Simulation summary

- Nb2NiTe2Se4 [C2/m]: r²SCAN+rVV10 Bader partial charge averaged over Ni sites 0.20 e, Bader partial charge averaged over Nb sites 1.55 e, Bader partial charge averaged over Te sites -0.33 e, Bader partial charge averaged over Se sites -0.66 e
- CaTaNbO6 [P-31c]: DFT-r2SCAN stiffness coefficient c11 275 GPa, stiffness coefficient c12 142 GPa, stiffness coefficient c13 59.0 GPa, stiffness coefficient c33 110 GPa, stiffness coefficient c44 44.4 GPa, stiffness coefficient c15 13.8 GPa
- Mg2TaMoO6 [P21/m]: r²SCAN+U largest spin magnetic moment in an atom-centered sphere 1.70 Bohr magnetons, energy difference E_non-AM − EAM between the most stable non-altermagnetic and altermagnetic orders -3.1 meV per magnetic atom
- LaY2Ir [Pnma]: DFT-r2SCAN plasma frequency 1.80 eV, √⟨v_F²⟩ 2.10 ×10⁵ m/s, ρ·λ 33.6 ×10⁻¹⁶ Ω m², ωp,min 1.65 eV, largest principal plasma frequency 1.91 eV, resistivity–mean free path product along the best axis 29.9 ×10⁻¹⁶ Ω m²
- Ta3Ru4Zn [P4/mmm], 99Ru nuclear gamma resonance (NGR) spectrum: DFT-r2SCAN δ(Ru) relative to metallic Ru -0.16 mm/s, eQV_zz(Ru) 0.09 mm/s, electric field gradient (EFG) Vzz at ruthenium nuclei 1.21 ×10²¹ V/m², EFG asymmetry parameter η at the Ru site 0.37
- C7H12O2 [P21]: r²SCAN+rVV10 electron occupation of the 2p subshell per carbon atom 2.9, occupied C 2p band center relative to the valence band maximum -4.08 eV, electron occupation of the 1s subshell per hydrogen atom 0.7, occupied H 1s band center relative to the valence band maximum -4.20 eV, electron occupation of the 2p subshell per oxygen atom 4.5, occupied O 2p band center relative to the valence band maximum -3.17 eV
- KNpH2F8 [P-1]: r²SCAN+rVV10 electron effective mass for density of states calculations 16 m_0, CB effective density of states at 300 K 1.6e+21 cm⁻³, separation between the lowest conduction band and the next one of the same spin 0.15 eV, E_CBM(opposite spin) − E_CBM 0.50 eV, valence band DOS mass 28 m_0, effective DOS Nv (T = 300 K) 3.7e+21 cm⁻³
- Ga2Al3O8 [C2/m]: DFT-r2SCAN Bader partial charge averaged over Ga sites 1.97 e, Bader partial charge averaged over Al sites 2.59 e, Bader partial charge averaged over O sites -1.46 e
- SrPd3Cu2 [P6/mmm]: DFT-r2SCAN bulk modulus K 113 GPa
- Sr3Zn2Ga [P4/mmm]: DFT-r2SCAN heat of formation -0.24 eV atom⁻¹
- Ba2Ag2ThSe5 [C2/m]: r²SCAN+rVV10 hole eff. mass (b direction) 0.38 m_0, hole effective mass at 13° from the a axis 1.1 m_0, hole effective mass mh* at 13° from the (001) normal 2.4 m_0
- Gd2CuO4 [Cmce]: DFT-r2SCAN total magnetic moment per atom 0.00 μB per atom